We ran RPBE on rescaled r2SCAN geometries on a freestanding 1.7-nm-thick (001)-oriented thin film of TiSi2 (titanium disilicide) (space group Fddd, no. 70) (cell axes a, b, c in order of increasing length, atomic layers: 8, adsorbate: ordered atomic O on the top side, areal density: 5.1 atoms/nm²) and found that its N(E_F) per atom of the conductor is 0.466 states/(eV atom).
We ran transition-state theory on r2SCAN+rVV10 on one H2O molecule in densified SiO2 glass (diffusion bottleneck of a single cell, in an Si10O10 ring, centered 2.01 Å from the closest atom of the guest-free glass, closest contact d(H–O) = 1.87 Å) (remark: not checked against measurements; the glass is a bond-switching model; may hold only below about 10^5 Pa; a lower path may be missing; uncertain by an order of magnitude or more; a real film may be far more permeable) and found that its decimal logarithm of the permeability P (mol m⁻¹ s⁻¹ Pa⁻¹) of that simulation cell in the dilute-gas limit at 25 °C is -26.8.
When gaseous CH2BrI⁺ (doublet, rearranged, cation of: bromoiodomethane) is calculated with ωB97X-D3(BJ), the d_min(C–H) is 1.084 angstrom, the carbon–bromine distance is 1.916 angstrom and the carbon–iodine distance is 2.106 angstrom.
We ran HSE06 on a N-on-O substitution paired with an Al-on-Hf substitution in baddeleyite-type hafnium dioxide (charge +3, spin 1/2, on the O site with 3 Hf at a mean 2.08 Å, about C1 symmetry, nucleus: Hf with 7 O at 2.05 to 2.29 Å, 3.21 Å from the atom with the most spin) (remark: the isotropic part lacks core polarization) and found that its ¹⁷⁷Hf principal hyperfine coupling constant (smallest in magnitude) is 24.3 MHz, its intermediate-magnitude principal value of the ¹⁷⁷Hf hyperfine tensor is 24.6 MHz and its ¹⁷⁷Hf principal hyperfine coupling constant (largest in magnitude) is 33.3 MHz.
We ran r2SCAN+rVV10 on a free-standing (101)-oriented anatase TiO2 film (I41/amd, 3 cation layers thick) (clean surface) (remark: not checked against measurements; the k-mesh can miss a band edge) and found that its ionization energy averaged over both surfaces is 7.81 eV, its mean of the top- and bottom-surface EAs is 4.90 eV and its calculated electronic band gap (counting any surface states) is 2.91 eV.
When the reactant complex of the gas-phase reaction HfCpCl3 + cyclo[NHSiH2NHSiH2] → Hf(cyclo[NSiH2NHSiH2])Cl3 + CpH (singlet; second reactant: a molecular model of a silazane ring of two Si; surface modeled: silicon nitride) is calculated with ωB97M-V//ωB97X-D3(BJ) (remark: not checked against measurements; a structure keeps a stray imaginary mode), the H − H(separated reactants) at 298 K is -55.2 kJ mol⁻¹.
We ran HSE06 + Boltzmann transport with a constant relaxation time on intermetallic Ni2TiSn (space group Fm-3m, no. 225) (r2SCAN-optimized geometry) (remark: the same calculation in r2SCAN missed its lab check on Hall coefficients for a constant mean free path; the lattice has imaginary phonons at 295 K in one or more functionals) and found that its 295 K ordinary Hall coeff. (low field, − for electrons, + for holes) is 2.44 ×10⁻¹⁰ m³/C.
We ran detailed balance with unit sticking on RPBE//rev-vdW-DF2 on MoOBr* on Mo(111) (remark: the same calculation in rev-vdW-DF2 missed its lab check on binding energies) and found that its log10 of the desorption rate constant in s⁻¹ at 200 °C is -40.0, its log10 of the desorption rate constant in s⁻¹ at 300 °C is -29.7 and its log10 of the desorption rate constant in s⁻¹ at 400 °C is -22.6.
When the C11b WSi2(110)/C11b WSi2(110) interface containing 7.1 × 10¹⁴ F atoms/cm² (stack given from the bottom upwards, close-packed rows aligned) is calculated with r2SCAN (remark: an idealized interface; a lower structure may exist), the average Bader charge of F atoms in the interlayer is -0.88 e, the d_min(F-Si) is 1.65 angstrom and the d_min(F-W) is 2.10 angstrom.
We ran ωB97M-V//ωB97X-D3(BJ) on the gas-phase dissociative electron attachment e⁻ + WF5(SMe) → WF4(SMe)⁻ + F (remark: not checked against measurements; a ground state's spin is unsure) and found that its thermodynamic threshold energy at 0 K is 2.12 eV.
When B on Si's site in 4H-SiC (space group P63mc) (in its lowest form at each charge) is calculated with HSE06 (remark: not checked against measurements), the relaxation volume in charge state 0 is -4.2 Å³, the slope of the defect formation energy versus biaxial strain in the (001) plane (tensile positive) for charge state 0 is 101 meV/%, the strain derivative of the defect formation energy for uniaxial stress along [100] (tensile strain positive), charge state 0, minimum over defect orientations is 30 meV/% and the highest slope of formation energy vs. tensile strain among defect orientations, uniaxial stress along [100], charge 0 is 60 meV/%.
We ran optB88-vdW//rev-vdW-DF2 on the reaction C2H5* → C2H4* + H* on Al/Ir-terminated IrAl(110) (remark: the same calculation in rev-vdW-DF2 missed its lab check) and found that its forward activation barrier from the adsorbed reactant is 0.68 eV.
When ZrO2 in the polar orthorhombic Pca2_1 structure with Y replacing 6.25% and Ce replacing 3.12% of the cations, charge-balanced by vacancies on 1.56% of the O sites (zero stress, one Zr29Y2CeO63 special quasirandom structure (SQS)) is calculated with r2SCAN+rVV10, the effective coordination number of O is 3.4 and the average first-shell bond length of O is 2.152 angstrom.
We ran r2SCAN+rVV10 on a wurtzite AlN(0001) capacitor with short-circuited Mo(110) electrodes (6 cation layers thick, bcc Mo strained to match the film, abrupt interfaces, single domain) (remark: not checked against measurements) and found that its mean out-of-plane polar cation–anion displacement δ_z in the bulk crystal is 0.59 angstrom.
When Pb on Al's site in wurtzite AlN (space group P63mc) (charge -1) is calculated with r2SCAN, the Pb displacement from the ideal lattice site is 0.15 angstrom.
When one Sc atom on free-standing monolayer 1T-PtSe2 with one Se vacancy in the upper face is calculated with HSE06+rVV10 on r2SCAN+rVV10 geometries (remark: the same calculation in r2SCAN+rVV10 missed its lab check), the ΔE_TS for atom permeation, referenced to the gas-phase atom is -4.90 eV and the energy of the penetration transition state referenced to the adatom on the pristine sheet is -0.64 eV.
When (Ba, Mo) co-doped monoclinic HfO2 (P21/c) with 6.25% Ba and 6.25% Mo on the cation sites (zero stress, one Hf28Ba2Mo2O64 special quasirandom structure (SQS)) is calculated with r2SCAN+rVV10, the average AIM (Bader) charge of Ba is 1.55 e, the average AIM (Bader) charge of Hf is 2.72 e, the average AIM (Bader) charge of Mo is 2.88 e and the average AIM (Bader) charge of O is -1.33 e.
When the dissociation of an isolated WF2Cl3 molecule into WFCl3 and F⁻ upon capture of a free electron is calculated with B2GP-PLYP-D3(BJ)//ωB97X-D3(BJ) (remark: not checked against measurements), the thermodynamic threshold energy at 0 K is 1.26 eV.
We ran rev-vdW-DF2//r2SCAN+rVV10 on the etch step HCl(g) → Cl (on 1 Ga) + H (on 1 As) (HCl splitting its H-Cl bond, starting over Ga and As) on bare In0.5Ga0.5As(110) slab (in-plane cell area of 1.46 nm²) (remark: not checked against measurements; the alloy is an ordered stand-in) and found that its reactant adsorption energy (negative if bound) is -0.43 eV, its relative energy of the product (separated reactants = 0) is -0.99 eV and its energy of the same dissociation (from the separated reactants to its lowest product found, which may be bonded otherwise than in the equation) is -1.16 eV.
We ran PBE0-D3(BJ)/SMD//B3LYP-D4 with no outer waters on the aqueous conversion of [Co(CH3S)(H2O)5]⁺ (octahedral, quartet, ligand bound by 1 thiol S) to [Co(CH3S)(H2O)4]⁺ (trigonal bipyramidal, quartet, ligand bound by 1 thiol S) (balanced by liquid water; ligand, in any protonation state: methanethiolate) (remark: not checked against measurements) and found that its standard ΔG at 25 °C is 0.2 kJ mol⁻¹.
When SiBrCH3* dissociation to CH3* + SiBr* on TaSi2(10-12)-Si is calculated with harmonic transition-state theory on rev-vdW-DF2 (remark: this method missed its lab check on barriers; a lower path, on which other bonds change too, may exist), the lg(k_fwd/s⁻¹) at 200 °C is -0.8, the lg(k_fwd/s⁻¹) at 300 °C is 1.6, the lg(k_fwd/s⁻¹) at 400 °C is 3.3 and the log10 of the reverse rate constant in s⁻¹ at 300 °C, per site at unit coverages is -1.3.
We ran r2SCAN on H trapped at a vacancy of W in WN (space group Pm-3m) (H next to 3 W, host N displaced off the lattice sites) and found that its shortest H-W interatomic distance is 1.91 angstrom, its d(H–V_N) with the vacancy at the nearest ideal N site is 0.21 angstrom and its H displacement from the center of the nearest W vacancy is 2.3 angstrom.
We ran r2SCAN+rVV10 on one Ar atom in hydrogenated amorphous silicon carbonitride (SiCN:H) with 21% H (modelled as Si46N32C26H28) (at one cell's bottleneck, in a ring of 8 Si, 4 C and 4 N atoms, centred 1.57 Å from the nearest atom of the undisturbed glass, closest contact Ar to H 2.12 Å, at the transition state) (remark: the glass is a bond-switching model) and found that its highest harmonic vibrational wavenumber of the guest in the rigid glass is 290 cm^-1 and its 2nd highest harmonic vibrational wavenumber of the guest in the rigid glass is 140 cm^-1.
When a C atom (bonded to 3 H and N; one of 3 alike) of intact adsorbed AlH3(NMe3) on Ru(0001)-(2×2) with 0.25 ML of O in hcp sites (adsorbed at a surface density of 0.99 × 10¹⁴ per cm²) is calculated with PBEsol ΔSCF on r2SCAN+rVV10 geometries (remark: not checked against measurements; at best metastable, as a reacted form is lower; the hole is probably overscreened in this small cell), the core-level C 1s binding-energy shift (relative to C bonded to 3 H and N in gaseous AlH3(NMe3), after adding the adsorbate-free surface's work function) is -1.12 eV.